Simulation summary

Crystal  Space group  Functional  Remark  Mean Fermi velocity [10⁵ m/s]
RhIr₃  No. 221  GGA-PBEsol  doubtful  5.760
HfZr2Ag  P4/mmm  GGA-PBEsol  doubtful  2.652
ZnNiPtTi  No. 119  r2SCAN+rVV10  -  1.887
PbCa  No. 123  SOGGA  doubtful  9.136